DFT results

Formula	Symmetry	Theory	Remark	Enthalpy of mixing ΔH_mix from the Pmmm end members Cs2Pb2Cl3Br3 and Cs2Pb2Cl3I3 [meV per atom]
Cs2Pb2Cl3IBr2	Pmm2	MACE-MPA-0 (machine-learned potential)	doubtful: the cell and its end members may not have kept one structure	6.085